Computed values

ZrTi5 (P-6m2), at 20 GPa by r2SCAN meta-GGA → volume 15.9 Å³/atom